Calculated properties

LiGeSeS (P2₁/c)
functional: r2SCAN+D4
net moment: 0.0 μB/atom

CsAgTe (R3̄)
functional: r2SCAN+rVV10
net moment: 0.0 μB/atom

AlVSiO₆ (I4̄2d)
functional: r2SCAN
net moment: 0.0 μB/atom

Y2GeO4 (C2/m)
functional: PBEsol
net moment: 0.0 μB/atom

La₁₃Nd₆O₂₈ (R3̄m)
functional: r2SCAN
remark: 4f moments left out
net moment: 0.0 μB/atom

Sr₄Bi₆O₁₉ (I23)
functional: r2SCAN
net moment: 0.0 μB/atom

Hf₆W₃Mo₂Re₆Zn (R3̄m)
functional: r2SCAN
net moment: 0.0 μB/atom

SrHgSn2P2 (P-3m1)
functional: r2SCAN+rVV10
net moment: 0.0 μB/atom

Cs₇KZr₄Ti₆Ge₆O₃₅Te (P1)
functional: r2SCAN
net moment: 0.0 μB/atom

MgCoPt₂ (P4/mmm)
functional: r2SCAN
net moment: 0.0 μB/atom

Ni2SnI6 (R3m)
functional: r2SCAN+rVV10
net moment: 0.0 μB/atom

Mg2HgTe3 (Cmc21)
functional: r2SCAN+rVV10
net moment: 0.0 μB/atom

antifluorite Li2S (Fm-3m)
functional: r2SCAN
net moment: 0.0 μB/atom

Ca₃AsN (Cmcm)
functional: r2SCAN
net moment: 0.0 μB/atom

silver nickelate (AgNiO₂) (Cm)
functional: r2SCAN
remark: the magnetic order is undecided
net moment: 0.1 μB/atom

tungsten trioxide (WO₃) (P4̄2₁m)
functional: r2SCAN+U
net moment: 0.0 μB/atom

Sr₁₂GeAs₃N₄ (Pm)
functional: r2SCAN
remark: the magnetic order is undecided
net moment: 0.0 μB/atom

Cu3Ge2Nb2O12 (Pn-3)
functional: r2SCANh
remark: the magnetic order is undecided
net moment: 0.0 μB/atom

Sr₄La₁₂Ni₁₆Sn₂₉Sb₃ (Cmm2)
functional: r2SCAN
net moment: 0.0 μB/atom

(CH₄)(S₈) (P4/n)
functional: r2SCAN+D4
net moment: 0.0 μB/atom

KLiPt₄Al₈ (R3̄m)
functional: r2SCAN
net moment: 0.0 μB/atom

FeCoSi₂ (P2₁/m)
functional: r2SCAN
net moment: 0.0 μB/atom

Tl₂GeO₃ (P1̄)
functional: HSE06
net moment: 0.0 μB/atom

Sc₃Hf₄TaN₈ (R3̄m)
functional: r2SCAN
net moment: 0.0 μB/atom